DFT results

Ba6AgAu2N (barium silver gold nitride) (R3) was studied in r2SCAN, where its shortest Ba–N bond length equals 2.78 Å, its shortest Ba–Au bond length equals 3.26 Å and its shortest Ba–Ag bond length equals 3.42 Å.

LaTiTaIr2 intermetallic (I-4m2) was studied in r2SCAN, where its average QTAIM atomic volume of La equals 21.8 Å3, its average QTAIM atomic volume of Ti equals 10.7 Å3, its average QTAIM atomic volume of Ta equals 15.9 Å3 and its average QTAIM atomic volume of Ir equals 27.4 Å3.